r2SCAN+rVV10 gives a single Cu adatom on Cu(111) with the in-plane lattice expanded by 1.5% in both directions (remark: not checked against measurements) a ΔE_hop, easy direction of 0.063 eV.